Simulation summary

Tersoff (force field) gives Ge2Si (space group P3m1, No. 156) ((0001) biaxial strain, ε∥ = +4.5%, ε⊥ = 0) an energy relative to the unstrained cell of 52.09 meV/atom and a mean in-plane stress, positive in tension of 7.724 GPa.
r2SCAN meta-GGA gives MgPt (space group P213) a lattice constant a of 5.040 Å, a density of 11.39 g/cm³, a mean distance to the nearest neighbour of 2.645 Å and a shortest distance from Pt to another atom of 2.645 Å. In the lab, it shows a = 4.86 Å (B20).